Simulation summary

Crystal  Symmetry  System  Functional  Remark  Result
Ir₄Mo₁₁Cd  Immm, orthorhombic  closely spaced dopants  r2SCAN  -  d_min(Cd–Cd) 2.508 Å
SrSn2As2  R-3m  (11-20) surface, 6.3 Å film  PET-MAD-S 1.6 (machine-learned potential)  -  γ_surf 0.6 J/m²
La2NSeF  C2/m  -  r2SCAN+SOC  -  calculated bandgap energy 2.4 eV
Bi₂In₆Ni(101̄0)  P6̄2m, hexagonal  6.9 Å thick film  N12  doubtful: it includes the strain energy of another functional's geometry  γ_surf 0.3 J/m²
PtRuO₄  P2₁/c, monoclinic  -  OFR2  -  average DOS within approximately ±0.4 eV of the Fermi level 0.481 states/eV per atom
Mg₃BN₃ (magnesium boron nitride)  P4/mmm, tetragonal  -  PET-MAD-S 1.6 (machine-learned potential)  -  modulus of rigidity (Hill average) 50.03 GPa; aggregate Young's modulus Y (VRH) 131.6 GPa; elastic stiffness constant C11 275.5 GPa; elastic stiffness constant C12 26.23 GPa; elastic stiffness constant C13 42.80 GPa; elastic stiffness constant C33 293.0 GPa
PtY₈Se₃S₄  R3̄m, rhombohedral  neutral Se vacancy, relative to the pure elements, supercell of 32 atoms  SevenNet-0 (machine-learned potential)  -  formation energy 4.2 eV
NiNb(110)  P4/mmm, tetragonal  7.6 Å thick film  r2SCAN  -  average DOS within approximately ±0.2 eV of the Fermi level 1.317 states/eV per atom
Sc3IrO  Cmcm  S substituting for O, 1 in 6  TM  -  average DOS within approximately ±0.4 eV of the Fermi level 0.737 states/eV per atom
Al5P4Sb  Cm  (010) surface, 7.9 Å film  EV93  -  calculated Eg^dir 1.473 eV
ZnHg₂CdS₄  R3m, rhombohedral  neutral S vacancy (next to 3 Cd and 1 Hg), relative to the pure elements, supercell of 32 atoms  r2SCAN  doubtful  formation energy 2.0 eV
Lu₂SiO₅ (lutetium orthosilicate)  P2₁/c, monoclinic  substitutional Hf impurity at the Lu site (site 2 of 2), 1 out of 8  r2SCAN  -  net μ_spin per cell 1 μ_B
Ba₄SSe₃(112̄0)  R3̄m, rhombohedral  11.5 Å thick film  HSE06  -  average nearest-neighbor distance ⟨dNN⟩ 3.171 Å; separation of the film's two opposite outermost atomic planes 9.274 Å; closest atom–atom distance 3.064 Å
PdLa₂Si₃  P6/mmm, hexagonal  neutral interstitial La, 24 atoms per supercell  optB88-vdW  -  average DOS within approximately ±0.4 eV of the Fermi level 0.428 states/eV per atom
FePd8CuNi  Cm  -  r2SCAN  -  D_calc 10.98 g/cm^3; average nearest-neighbor distance ⟨dNN⟩ 2.644 Å; length of lattice vector a 13.66 Å; unit-cell parameter b 3.906 Å; lattice parameter c 6.079 Å; lattice parameter β (conventional cell) 106.2 degrees
PdNiCo₈Fe₃  Cm, monoclinic  -  SevenNet-0 (machine-learned potential)  -  volume per atom 11 Å^3/atom